Simulation summary

Q: What does r²SCAN give for Sc4C [P-3m1, trigonal] (remark: the magnetic order is undecided)?
A: The maximum local moment m_max is 0.46 Bohr magnetons, the magnetization is 0.15 T, the abs(P(EF)) is 21 % and the energy by which FM order is favored over the best competing order is 0.0 meV per magnetic atom.

Task: estimate the r2SCAN with independent particles and HSE06's gap result for Cu2ZnGeTe2S2 [C2, monoclinic].
Answer: polarization-dependent absorption edge shift 0.11 eV, electronic contribution to the relative permittivity at the independent-particle level 9.89, theoretical maximum solar cell efficiency for a film 500 nm thick 30.7 % and absorption coefficient at 589 nm 18.70 per μm

Q: What does r²SCAN give for ordered Mg0.8Cd0.2S [I-4m2, tetragonal]?
A: The largest eigenvalue of κ_lat (r2SCAN, phonon BTE, T = 300 K) is 15.20 W/m·K.

Q: What does r²SCAN give for Sc3AsTe2 [C2/m, monoclinic]?
A: The formation enthalpy is -1.44 eV per atom.